Computed values

HSE run on BeCdSi₂Bi₄ (space group I-4, no. 82) finished: theoretical band gap E_g = 0.0 eV
GGA-PBEsol run on Ti4C2AsSe (space group P-6m2) finished: K_0 = 181 GPa
TM run on ordered Au₂Te₀.₅Se₂.₅ (space group I4/m, no. 87) finished: theoretical band gap E_g = 0.0 eV
MACE-MPA-0 (machine-learned potential) run on Ca₃Zn₂P₄ (space group C2/m, no. 12) finished: cell volume per atom = 21 Å3/atom
AM05 run on Ge₅Si₂C (space group Cmm2, no. 35), at 4 GPa finished: electronic DOS in a window of about ±0.2 eV centered on the Fermi energy = 0.071 states/eV per atom
r²SCAN run on ordered In₀.₂₅Ga₀.₇₅Sb₀.₂₅As₀.₇₅ (space group Pm, no. 6) finished: mean separation ⟨d⟩ between arsenic and its 4 closest neighbors = 2.523 angstrom, mean separation ⟨d⟩ between antimony and its 4 closest neighbors = 2.653 angstrom
GGA-PBEsol run on ZrHf₂W (space group P4/mmm, no. 123), on the lattice of ZrTi2W finished: nearest-neighbor distance averaged over all atoms = 2.790 angstrom, ⟨d_NN⟩ (Hf site, 13-fold coordination) = 2.969 angstrom
r²SCAN run on Mo₃Mn (space group Cmmm, no. 65) finished: magnetic moment per atom = 0.7 μB per atom